Computed values

Crystal; System; Theory; Remark; Result
gallium zinc oxide (amorphous, 1 Ga per 2 Zn); "O atom (of a hydroxyl; neighbours Zn at 1.92 Å (which has 4 O), Zn at 2.01 Å (4 O), Zn at 2.09 Å (5 O); H at 1.038 Å; 1.04 Å from the defect) at interstitial H (charge -1; as a hydroxyl; nearest metals Zn at 2.2 Å, Zn at 2.4 Å, Zn at 2.4 Å, Zn at 2.5 Å and Zn at 2.6 Å)"; r2SCAN; "such values missed their lab check; a learned potential made the glass; metals trap two of the electrons, and in HSE06 such forms are almost never as stable as charge +1; includes a lasting rearrangement of the glass"; "oxygen-17 quadrupolar coupling C_Q 3.42 MHz; quadrupolar asymmetry 0.16"
α-cristobalite SiO2(101) with 4.9 single silanols per nm²; "band of the bend of OH bonded to Si (the highest in wavenumber of 3 such; one mode per cell) at the reacting site after the step O-H* + RuCpEt(CO)2 → O-Ru(C5H5)(CO)2* + C2H6, 1.6 nm² cell"; PBEsol; "such values missed their lab check in r2SCAN+rVV10; the product may have lower forms"; wave number (harmonic) 1099 1/cm
reaction Ru(cyclo[CH2CHCHCHCHCH])(cymene)* → Ru(cymene)* + cyclo[CH2CHCHCHCHCH]* on Ru(10-11); cymene: p-cymene; harmonic transition-state theory on optB88-vdW//rev-vdW-DF2; "the same calculation in rev-vdW-DF2 missed its lab check on barriers; an adsorbate's ring lies on the surface, and has nearly left its metal; only an estimate, as no saddle converged"; "200 °C forward rate constant, log10(k/s⁻¹) 12.1; 300 °C forward rate constant, log10(k/s⁻¹) 12.3; 400 °C forward rate constant, log10(k/s⁻¹) 12.4"
stibnite (Sb2S3); vanadium replacing antimony, 4c site, 5 sulfur neighbours, average distance 2.70 Å, chemical potentials fixed at the pure-element values; rev-vdW-DF2 with HSE06 band edges; not checked against measurements; "ΔH_f (E_F = E_VBM + E_g/2) -0.79 eV; favored charge state for the Fermi level at the gap center 1 e"